formula  symmetry  functional  remark  heat of formation [eV per atom]
cubic MnRhCoAl  P4̄3m  r2SCAN  -  -0.57
α-IrSn₄  -  r2SCAN+rVV10  -  -0.20
hexagonal MnSiN₂  P6₃/mmc  RPA@PBEsol  not the ground state; doubtful: it includes the strain energy of another functional's geometry  -0.08
orthorhombic Nb₅Pd  Cmmm  PBEsol  -  -0.11